DFT results

We ran r²SCAN on WCrCl5F (space group P1, No. 1) (remark: not the ground state; doubtful: it includes the strain energy of another functional's geometry) and found that its ΔHf is -1.3 eV/atom.

When InCu5 (space group P-62m, No. 189) is calculated with PBEsol, the density of electronic states g(E) within roughly 0.2 eV on either side of the Fermi level is 0.296 states/eV per atom.

When B3N2P (space group C222) is calculated with PBEsol, the lowest q = 0 optical phonon frequency ν_opt (minus sign if imaginary) is 359.3 cm^-1.

We ran HSE12s on Al2InScN4 (space group Cm, No. 8) and found that its bulk modulus B0 is 233 GPa.

When Zn3CaSeTe3 (space group R3m, No. 160) (at 6 GPa) is calculated with PBEsol, the lowest q = 0 optical phonon frequency ν_opt (minus sign if imaginary) is -25.56 cm^-1, the mean electronic dielectric constant ε∞ is 7.493, the directionally averaged long-wavelength refractive index is 2.737 and the optical birefringence (extraordinary minus ordinary) is -0.152.

When AlNi2Mg (space group P4/mmm, No. 123) is calculated with PBEsol, the bulk modulus B0 is 134 GPa.

When Zn3BeO4 (space group I-42m, No. 121) (at 2.5 GPa) is calculated with HSE06, the theoretical lowest direct bandgap is 3.415 eV.

When La2InCuSi2 (space group P-6m2) is calculated with HSE06, the elastic stiffness constant C33 is 105.1 GPa, the elastic stiffness constant C44 is 51.64 GPa, the Voigt-Reuss-Hill Poisson ratio ν_VRH is 0.238, the longitudinal sound speed in the polycrystalline material is 4.828 km s⁻¹, the shear sound speed (polycrystalline) is 2.831 km s⁻¹ and the Debye temperature derived from elastic moduli is 325.8 K.

We ran evGW0@r²SCAN on AlB2PAs2 (space group Imm2, No. 44) (-2% uniaxial strain along [010]) and found that its theoretical bandgap is 1.3 eV.

When rock-salt HfC (space group Fm-3m) is calculated with PBEsol, the atomic volume is 12 Å3/atom.

When MgAgAsS4 (space group I-4, No. 82) is calculated with r²SCAN (remark: without LO-TO splitting), the maximum zone-center phonon frequency (no LO-TO splitting) is 397 cm^-1.

When Ni3In2Se2 (space group R-3m) is calculated with r²SCAN+SOC, the theoretical bandgap is 0.0 eV.

When SrAgO2 (space group C2/m) (-1.2% uniaxial strain along [001]) is calculated with PBEsol (remark: doubtful), the static εr is 19.

We ran HSE06 on ordered Ta0.5Nb0.5W (space group Pm, No. 6) (on the lattice of TaW2Mo) and found that its density of electronic states g(E) within roughly 0.2 eV on either side of the Fermi level is 0.614 states/eV per atom and its mean Fermi speed is 6.240 10⁵ m/s.

When NiRu3Mo2 (space group P-6m2, No. 187) is calculated with SevenNet-l3i5 (machine-learned potential), the elastic stiffness constant C44 is 27.72 GPa, the Voigt-Reuss-Hill Poisson ratio ν_VRH is 0.413, the longitudinal sound speed in the polycrystalline material is 5.083 km s⁻¹, the shear sound speed (polycrystalline) is 1.957 km s⁻¹ and the Debye temperature derived from elastic moduli is 273.4 K.

We ran PET-OMAD-S (machine-learned potential) on SnPt2Sc (space group I4/mmm, No. 139) and found that its elastic stiffness constant C44 is 64.80 GPa, its Voigt-Reuss-Hill Poisson ratio ν_VRH is 0.430, its longitudinal sound speed in the polycrystalline material is 3.658 km s⁻¹, its shear sound speed (polycrystalline) is 1.284 km s⁻¹ and its Debye temperature derived from elastic moduli is 167.8 K.

We ran PET-OMat-S (machine-learned potential) on Ta2V3Ni (space group R-3m) and found that its lowest q = 0 optical phonon frequency ν_opt (minus sign if imaginary) is 127.6 cm^-1.

We ran HSE12 on ScNaS2 (space group P-3m1, No. 164) and found that its theoretical bandgap is 3.1 eV.

When Cd3Hg2Zn3S8 (space group P3m1) (at 3 GPa) is calculated with r²SCAN (remark: without LO-TO splitting), the maximum zone-center phonon frequency (no LO-TO splitting) is 355 cm^-1.

We ran HSE06 on AuCsICl (space group Cm, No. 8) and found that its theoretical lowest direct bandgap is 4.769 eV.

When Al2Mn (space group P4/mmm, No. 123) (on the lattice of MnGa2) is calculated with r²SCAN, the density of electronic states g(E) within roughly 0.2 eV on either side of the Fermi level is 0.424 states/eV per atom, the mean Fermi speed is 5.237 10⁵ m/s, the electron spin polarization in an energy window around EF is -21.92 % and the maximum spin magnetic moment on a single atom is 2.260 Bohr magnetons.

We ran r²SCAN on SnMoScN (space group P-3m1, No. 164) and found that its density of electronic states g(E) within roughly 0.2 eV on either side of the Fermi level is 0.535 states/eV per atom.

When HgAg2GeSe3Te (space group Cm, No. 8) (at 3 GPa) is calculated with LDA, the atomic volume is 24 Å3/atom.

We ran r²SCAN on Zn2LaBaSi2 (space group P-3m1, No. 164) (-2% biaxial strain in the (0001) plane) and found that its lowest q = 0 optical phonon frequency ν_opt (minus sign if imaginary) is 74.72 cm^-1.